Calculated properties

## RbPbCl3 (Pnma)
PBEsol results
total magnetic moment per atom: 0.0 μB per atom

## LaCdSb2 (P4/nmm)
r2SCAN results
total magnetic moment per atom: 0.0 μB per atom

## CsPO3 (Pnma)
PBE results
total magnetic moment per atom: 0.0 μB per atom

## Y4Rh7Ge6 (Im-3m)
r2SCAN results
total magnetic moment per atom: 0.0 μB per atom